When MgHfPt2SbAs in Fdd2 is calculated with r2SCAN, the formation enthalpy is -0.93 eV per atom. When the neutral silicon vacancy (site 4 of 5) in MoSi5C6 in P3m1 (48-atom cell, chemical potentials of the pure elements) is calculated with HSE06 (remark: doubtful: it includes the strain energy of another functional's geometry), the E_form is 7.47 eV. We ran MGGAC on the (110) surface of Ta2MnFe in P4/mmm (8.6 Å film) and found that its total magnetic moment per atom is 0.57 Bohr magnetons per atom. When Ni2CuAl5(11-20) surface in R3m (t_film = 4.2 Å) is calculated with EAM (force field), the specific surface energy is 1.36 J m⁻². When RuCo2Ni3Al6 in P2/m is calculated with BLYP, the near-Fermi-level density of states (DOS, window half-width ≈ 0.4 eV) is 0.421 states/eV per atom, the degree of spin polarisation around EF is 4.25 % and the highest spin moment of any atom is 0.282 μB. We ran HISS on Ba2Pt6GeAs in R-3m and found that its calculated band gap is 0.00 eV. When a sheet of Hf5SSe9 in Cm (2 layers) is calculated with r2SCAN+D3(BJ), the energy of cleavage is 0.36 J m⁻². We ran HSE06 on phosphorus at the nitrogen position in LaVN2 in P31 (sublattice concentration 1/18) (remark: doubtful: it includes the strain energy of another functional's geometry) and found that its substitutional energy is 1.58 eV.